First-principles data

| compound | space group | theory | result |
|---|---|---|---|
| BaInMgSr | F-43m | DFT-r2SCAN | elastic stiffness C11 31.6 GPa; elastic stiffness C12 19.0 GPa; elastic stiffness C44 24.3 GPa |
| Fe4PtTi5 | P4/mmm | DFT-r2SCAN | product of resistivity and electron mean free path along the least favourable axis 16.8 ×10⁻¹⁶ Ω m²; transport spin polarisation 61 % |